Crystal & Symmetry & Case & Theory & Remark & Result \\
\hline
Co3Fe2Mn & P4/mmm & biaxially strained by +1.2% in the (110) plane & DFT-r2SCAN & - & total magnetic moment per atom 2.34 μB/atom \\
MgCdHgTe3 & P-4m2 & - & DFT-HSE06 & - & calculated VBM–CBM gap 1.38 eV \\
CaSrO2 & I41/amd & - & GW (G₀W₀@r2SCAN) & - & calculated VBM–CBM gap 5.55 eV \\
Zn3Hf & P4/mmm & - & DFT-r2SCAN & - & crystal density 9.843 g cm⁻³; mean nearest-neighbor separation 2.702 angstrom; length of lattice vector a 2.971 angstrom; c lattice constant 7.158 angstrom; average Hf-site bond length (12 nearest neighbors) 2.915 angstrom \\
AlCoIrHf & F-43m & - & PET-OMat-S (machine-learned potential) & - & lowest zone-centre optic mode frequency (negative when imaginary) 158.1 cm-1 \\
SiGe3 & R3m & +3% (0001) biaxial strain, out-of-plane dimension fixed & MACE-MPA-0 (machine-learned potential) & without LO-TO splitting & highest Γ-point phonon frequency 318 cm-1 \\
Sr2AuP & R3m & - & PET-MAD-S 1.6 (machine-learned potential) & without LO-TO splitting & highest Γ-point phonon frequency 220 cm-1 \\
AlZr2 & I4/mcm & - & DFT (LDA) & - & DOS within ~0.2 eV of EF 1.188 states/eV per atom \\
SnRaF6 & R-3 & under an applied pressure of 6 GPa & r2SCAN+D3(BJ) & without LO-TO splitting & highest Γ-point phonon frequency 593 cm-1 \\
Mg2Os2P & P4/mbm & - & DFT-HSE06 & - & calculated VBM–CBM gap 0.00 eV \\
sinoite (Si2N2O) & - & +4.5% (001) biaxial strain, out-of-plane dimension fixed & GLLB-SC & - & calculated VBM–CBM gap 7.11 eV \\
Ti2SiO & R3m & - & DFT-HSE06 & - & lowest zone-centre optic mode frequency (negative when imaginary) 153.3 cm-1 \\
HgSc4As4Se & R3m & -3% uniaxial strain along [11-20] & DFT-PBEsol & - & volume 27.6 Å3/atom \\
BaCa2Al & P4/mmm & - & MACE-MPA-0 (machine-learned potential) & without LO-TO splitting & highest Γ-point phonon frequency 188 cm-1 \\
Pt2MoW & Pmmm & - & optB88-vdW & - & formation energy from the elements -0.22 eV/atom \\
Li3AgGe2O6 & P21 & - & DFT-PBEsol & doubtful: the cell and its end members may not have kept one structure & mixing energy relative to Ag2GeO3 and Li2GeO3 in the P212121 structure 10.91 meV/atom \\
VLiTe2 & P63/mmc & - & PET-OMAD-S (machine-learned potential) & without LO-TO splitting & highest Γ-point phonon frequency 312 cm-1 \\
SnCsH & Ama2 & sheared by +2.25% between the [010] and [100] axes & DFT-HSE06 & - & calculated VBM–CBM gap 1.08 eV \\
GaAu3Ba2 & Pmm2 & - & DFT-r2SCAN & - & DOS within ~0.2 eV of EF 0.534 states/eV per atom \\
Hf2ZrSSe5 & Cm & +2% biaxial strain in the (001) plane, other dimensions held & DD-r2SCANH & - & calculated VBM–CBM gap 1.64 eV \\
B2AsN & P-4m2 & - & LDA (VWN) & - & calculated VBM–CBM gap 0.00 eV \\
MnTe & F-43m & on the lattice of MgTe & TM & - & total magnetic moment per atom 2.50 μB/atom \\
Al2Ga3P3As2 & Imm2 & - & MS2 & doubtful & electron effective mass m* 0.31 m_0 \\
PbSnHg2S2 & Pm & - & SCAN+rVV10 & doubtful: this method may have relaxed the cell to another structure than the given one & mixing energy relative to HgSnS and HgPbS in the P3m1 structure -11.74 meV/atom \\